| formula | symmetry | functional | result |
|---|---|---|---|
| orthorhombic RbBr₃ (rubidium tribromide) | #62 | r²SCAN+rVV10 | calculated least direct gap 2.51 eV |
| orthorhombic Hg(NH₂)Cl (mercuric amidochloride) | #51 | HSE06 hybrid DFT | calculated band gap 3.83 eV |